According to r2SCAN with HSE06 band edges, interstitial H in AlY3O6 (Cmc21) (in the growth that favours it most) has a defect formation energy E^f for a mid-gap Fermi level of 1.38 eV. At the r2SCAN with HSE06 band edges level, a vacancy on the O sublattice in ULi4O5 (I4/m) (site 8h at 0.09 0.71 0, in the growth that favours it most) (remark: further charges may be stable) shows a defect formation energy E^f for a mid-gap Fermi level of 0.59 eV.